Simulation summary

| crystal | case | method | remark | result |
|---|---|---|---|---|
| gaseous TaOBr2⁻ | singlet, anion of: dibromooxotantalum | ωB97X-D3(BJ) | - | ZPVE 0.111 eV |
| gaseous CF2ICF2I⁻ | doublet, in loosely held pieces, anion of: tetrafluoro-1,2-diiodoethane | ωB97X-D3(BJ) | - | ZPVE 0.615 eV; highest harmonic vibrational frequency 1958 1/cm |
| gaseous CHF2O⁺ | singlet, rearranged, cation of: difluoromethoxy radical | ωB97X-D3(BJ) | - | ZPVE 0.735 eV; lowest harmonic frequency 562 1/cm; highest harmonic vibrational frequency 3628 1/cm |
| gaseous C3F8⁻ | doublet, much stretched, anion of: octafluoropropane | ωB97X-D3(BJ) | the ion is at best metastable | ZPVE 1.015 eV |
| gaseous Zn(OtBu)⁺ | singlet, cation of: (tert-butoxo)zinc | ωB97X-D3(BJ) | the ion is at best metastable | ZPVE 3.401 eV |
| gaseous benzotriazole⁻ | doublet, anion of: benzotriazole | ωB97X-D3(BJ) | more diffuse functions might bind the anion more; the ion is at best metastable | ZPVE 2.781 eV |
| gaseous BMe2(AsH3) | name: (arsine)dimethylboron | ωB97X-D3(BJ) | the neutral has a lower form | ZPVE 2.759 eV |
| gaseous ZnEt2(NHMe2) | name: (dimethylamine)diethylzinc | ωB97X-D3(BJ) | - | ZPVE 6.109 eV |
| gaseous Sr(C5Me5)2⁻ | doublet, anion of: bis(pentamethylcyclopentadienyl)strontium | ωB97X-D3(BJ) | more diffuse functions might bind the anion more | ZPVE 12.065 eV |
| gaseous Fe(CO)3(NH3)⁺ | quartet, cation of: amminetricarbonyliron | ωB97X-D3(BJ) | a ground state's spin is unsure | ZPVE 1.674 eV |
| gaseous Ir(MeCp)(C2H4)⁻ | doublet, anion of: (ethylene)(methylcyclopentadienyl)iridium | ωB97X-D3(BJ) | - | ZPVE 4.430 eV |
| gaseous PH(NHMe)2 | name: bis(methylamino)phosphine | ωB97X-D3(BJ) | - | ZPVE 3.276 eV |
| gaseous Ru(C6H6)⁻ | quartet, anion of: (benzene)ruthenium | ωB97X-D3(BJ) | - | ZPVE 2.746 eV |
| gaseous Zr(CH2Ph)Cl3⁻ | doublet, rearranged, anion of: (benzyl)trichlorozirconium | ωB97X-D3(BJ) | - | ZPVE 3.258 eV |
| gaseous Si(CH2tBu)(OMe)3 | name: trimethoxy(neopentyl)silane | ωB97X-D3(BJ) | - | ZPVE 7.641 eV |
| gaseous Cu(acac)⁺ | doublet, cation of: (acetylacetonato)copper | ωB97X-D3(BJ) | - | ZPVE 3.087 eV |
| gaseous PFCl⁻ | singlet, anion of: chlorofluorophosphorus | ωB97X-D3(BJ) | - | ZPVE 0.083 eV |
| gaseous Rh(NMe2)2⁻ | singlet, anion of: bis(dimethylamido)rhodium | ωB97X-D3(BJ) | a ground state's spin is unsure | ZPVE 4.382 eV |
| gaseous GeCl(NH2)3 | name: triaminochlorogermane | ωB97X-D3(BJ) | - | ZPVE 2.175 eV |
| gaseous HCS⁻ | singlet, anion of: thioformyl radical | ωB97X-D3(BJ) | - | ZPVE 0.303 eV |
| gaseous MoPhF5⁺ | doublet, rearranged, cation of: pentafluoro(phenyl)molybdenum | ωB97X-D3(BJ) | - | ZPVE 2.829 eV |
| gaseous InCl2(NEtMe)⁻ | doublet, anion of: dichloro(ethylmethylamido)indium | ωB97X-D3(BJ) | - | ZPVE 3.026 eV |
| gaseous Co(iPr-amd)⁻ | quartet, anion of: (N,N'-diisopropylacetamidinato)cobalt | ωB97X-D3(BJ) | a ground state's spin is unsure | ZPVE 6.619 eV |
| gaseous AlCl3(NCMe)⁻ | doublet, anion of: (acetonitrile)trichloroaluminium | ωB97X-D3(BJ) | - | ZPVE 1.368 eV |
| gaseous SiH2FBr | name: bromofluorosilane | ωB97X-D3(BJ) | - | ZPVE 0.585 eV; lowest harmonic frequency 214 1/cm; highest harmonic vibrational frequency 2315 1/cm |
| gaseous FeCl(CO)⁺ | quintet, cation of: carbonylchloroiron | ωB97X-D3(BJ) | - | ZPVE 0.230 eV |
| gaseous Ru(chd)(CO)2⁺ | doublet, cation of: dicarbonyl(1,3-cyclohexadiene)ruthenium | ωB97X-D3(BJ) | - | ZPVE 3.893 eV |
| gaseous AlClBr⁺ | singlet, cation of: bromochloroaluminium | ωB97X-D3(BJ) | - | ZPVE 0.085 eV |
| gaseous Co(CO)2(NO)(N2)⁺ | doublet, cation of: dicarbonyl(dinitrogen)(nitrosyl)cobalt | ωB97X-D3(BJ) | - | ZPVE 0.809 eV |
| gaseous Sb(SiH3)2⁺ | singlet, cation of: bis(silyl)antimony | ωB97X-D3(BJ) | - | ZPVE 1.353 eV |
| gaseous WH2Cl3 | name: trichlorodihydridotungsten | ωB97X-D3(BJ) | a structure keeps a stray imaginary mode | ZPVE 0.503 eV; highest harmonic vibrational frequency 2154 1/cm |
| gaseous GeH2(CO) | name: carbonyldihydridogermanium | ωB97X-D3(BJ) | - | ZPVE 0.571 eV; lowest harmonic frequency 229 1/cm; highest harmonic vibrational frequency 2210 1/cm |